| Compound | Symmetry | Functional | Calculated band gap [eV] | measured |
|---|---|---|---|---|
| silver aluminum selenide AgAl5Se8 | F-43m | GGA-PBE | 0.35 | - |
| iridium phosphide IrP2 | P21/c | HSE06@PBE | 1.27 | optical gap = 1.1 eV (arsenopyrite, single crystal, 295 K, contains 0.24 wt% Sn and 0.006 wt% Cu, optical absorption) |